| Crystal | Space group | Case | Theory | Remark | Result |
|---|---|---|---|---|---|
| an interstitial O2 molecule in amorphous In-Ga oxide (In:Ga = 1:1) | - | at a site beside a void where it rests at charge 0 as a triplet O2 molecule, with O bonded to no metal, and O bonded to no metal | r²SCAN | a learned potential made the glass; not checked against measurements, and a related check on crystals missed; one site in one model | transition level (0/-2) below E$_c$ 0.58 eV; acceptor level (0/-1) below E$_c$ 0.65 eV; double acceptor level (-1/-2) below E$_c$ 0.50 eV |
| gas-phase dissociative ionization e⁻ + Ir(Me-amd)2 → Ir(Me-amd) + Me-amd⁺ (rearranged) + 2 e⁻ | - | Me-amd: N,N'-dimethylacetamidinato | PBE0-D3(BJ)//ωB97X-D3(BJ) | not checked against measurements | thermochemical threshold at 0 K 13.23 eV |
| gas-phase reaction TiCp2(OtBu)2 → TiCp2(OH)(OtBu) + Me2C=CH2 | - | - | ωB97M(2)//PBE0-D3(BJ) | not checked against measurements | enthalpy of reaction at 298 K 63.5 kJ/mol |
| gas-phase reaction SiH3(NiPr2) → SiH3(NHiPr) + propene | - | - | r2SCAN-D4//PBE0-D3(BJ) | not checked against measurements | ΔH‡ (298 K), one step 269.5 kJ/mol |
| surface-hydroxylated m-ZrO$_2$(-111) (4.5 OH_br/nm²) | - | O atom (in C5H6OZr; bonded to H and Zr, and to Zr of the surface) of the adsorbed product of the step (O)2Zr(C5H5)(NMe2)* + H2O → (O)2Zr(C5H5)(OH)* + HNMe2 (earlier: ZrCp(NMe2)3 binds at O-H and loses NMe2 as HNMe2, then the grafted group loses NMe2 as HNMe2 to another O-H), areal coverage of 0.75 per square nanometer | HSE06 ΔSCF on r2SCAN+rVV10 geometries | not checked against measurements; the product may have lower forms | shift in O 1s core ionisation energy relative to oxygen attached to 2 H in H$_2$O gas -4.08 eV |
| (CH3)3CNH2 adsorbed on Si-terminated Mo5Si3(110) | - | - | rev-vdW-DF2 | - | change in zero-point vibrational energy (ZPVE) upon adsorption 0.06 eV; adsorbate net charge from Bader charge analysis 0.04 e; work function change upon adsorption at one adsorbate per 1.01 nm² -1.00 eV; highest harmonic vibrational frequency of the adsorbate 3322 cm^-1 |
| heavily doped InGaZnO$_4$ (R3m) in which 3.1×10²¹ germanium atoms per cm³ replace 25% of the zinc atoms | - | crystalline, separate Ga and Zn layers, periodic dopants (q = 0), undoped r2SCAN cell, w/o SOC | LAK on r2SCAN geometries | not checked against measurements; the Fermi level is uncertain | E$_F$ − E$_{CBM}$ 2.615 eV |
| reaction RhCp(CO)2* → Rh(CO)2* + (Cp)* on Rh(111) | - | - | r2SCAN+rVV10//rev-vdW-DF2 | the same calculation in rev-vdW-DF2 missed its lab check; it probably has a faster way to split; DFT didn't follow the whole path; the slab's lower magnetic state isn't used | energy barrier for the surface reaction from the adsorbed initial state 0.42 eV; apparent activation energy relative to the gas-phase reactant -3.22 eV |
| rock-salt MgO with 4 Be for Mg in 16 formula units | - | one quasi-random cell, (001) film at -2% biaxial strain, space group P1, pseudocubic axes a ≤ b, single domain at 0 K and fixed strain | GGA-PBEsol | the same calculation in r2SCAN+rVV10 missed its lab check; r2SCAN+rVV10 misses the rise in permittivity seen in real (Be,Mg)O films | lowest principal static k-value 8.27; middle principal value of the diagonalised static permittivity tensor 9.79; largest principal zero-frequency dielectric constant 13.7 |
| ZrPtGe | Pnma | r2SCAN structure, axes b < a < c | HSE06 + Boltzmann transport with a constant mean free path | the same calculation in r2SCAN missed its lab check; its Fermi surface is small, so slight doping could change this greatly | ordinary Hall coefficient for B ∥ a and ω$_{cτ}$ ≪ 1 at 295 K (R$_H$ < 0 for electrons) -239 ×10⁻¹⁰ m³/C; normal Hall coefficient at 295 K (low field along b, negative for n-type conduction) 62.9 ×10⁻¹⁰ m³/C; ordinary Hall resistivity per unit field ρ$_H$/B at 295 K for weak B along c (negative for electron-like conduction) 133 ×10⁻¹⁰ m³/C; orientation-averaged normal Hall coefficient at 295 K (low field, negative for n-type conduction) -14.4 ×10⁻¹⁰ m³/C |
| InGaZnO$_4$ (amorphous, low density, 5.24 g/cm³) | - | Ga atom (neighbours O at 1.94, 1.95, 2.00 and 2.00 Å; H at 1.69 Å; nearest metal Zn at 2.91 Å; 1.69 Å from the defect) at an O vacancy holding two H (charge +2; as one H on metal and a hydroxyl; the missing O was bonded to 2 Ga and 1 Zn; nearest metals Ga at 1.9 Å, Ga at 1.9 Å, Zn at 2.6 Å, In at 3.6 Å and Ga at 3.8 Å) | r2SCAN ΔSCF | not checked against measurements; a learned potential made the glass; without the cell's charged background, about 0.2 eV higher per unit of positive charge | Ga 2p binding energy relative to the average for gallium in the defect-free film 0.41 eV |
| zinc selenide | - | Mg$_{\mathrm{Zn}}$ | r2SCAN with HSE06 band edges | - | sole stable charge state 0.00 e |